## MgZnO2 (Pmc21) with Nb on 3.12% of the Zn sites (6.6×10²⁰ cm⁻³), ordered alloy, periodic array of neutral dopants, at the undoped r2SCAN lattice, no spin-orbit coupling
LAK on r²SCAN geometries results
remark: not checked against measurements
Fermi energy above the conduction band edge for jellium doping of the pure host to the same electron density: 0.741 eV